We ran PBEsol+D3 on a 2D slab of rhombohedral BiSbSe3 (space group R3m) (2 monolayers) and found that its cleavage energy is 0.56 J/m².

We ran PBE+D3(BJ) on a sheet of W2S3Te (space group Pmn21) (3 layers) and found that its cleavage energy is 0.69 J/m².